DFT results

YMg4Cu2 in P42/mnm, no. 136 was studied in DFT (r2SCAN), where its real part of the dielectric function at 633 nm equals -15 and its imaginary part of the relative permittivity at 633 nm equals 13.
CoPd3Al6 in P3m1, no. 156 was studied in DFT (r2SCAN), where its real part of the dielectric function at 633 nm equals 0.41 and its imaginary part of the relative permittivity at 633 nm equals 13.
CaAu6Zn3 in P1, no. 1 was studied in DFT (r2SCAN), where its real part of the dielectric function at 633 nm equals -15 and its imaginary part of the relative permittivity at 633 nm equals 10.
LaAgAl in Imm2, no. 44 was studied in DFT (r2SCAN), where its real part of the dielectric function at 633 nm equals -3.9 and its imaginary part of the relative permittivity at 633 nm equals 20.
Sc3Ag2 in I4/mmm, no. 139 was studied in DFT (r2SCAN), where its real part of the dielectric function at 633 nm equals -1.6 and its imaginary part of the relative permittivity at 633 nm equals 13.
Within DFT (r2SCAN), SrTaRh2 in P4/mmm is found to have a real part of the dielectric function at 633 nm of 7.3 and an imaginary part of the relative permittivity at 633 nm of 15.
Within DFT (r2SCAN), BaAg2Zn3 in C2/m is found to have a real part of the dielectric function at 633 nm of -12 and an imaginary part of the relative permittivity at 633 nm of 13.
Ca3PdPt8 in R3m, no. 160 was studied in DFT (r2SCAN), where its real part of the dielectric function at 633 nm equals -9.0 and its imaginary part of the relative permittivity at 633 nm equals 22.